First-principles data

m-Hf0.5Zr0.5O2 (111) slab in vacuum (P21/c, 6 cation layers), Hf/Zr alternating planes, non-passivated, 2 Gd_Hf and 1 V_O in each 49 Å² cell, dopants placed in the second cation layer by PBEsol on r2SCAN+rVV10 geometries (remark: the same calculation in r2SCAN+rVV10 missed its lab check) -> dopant segregation energy ΔE_seg from the slab centre (negative when favoured) -0.584 eV per Gd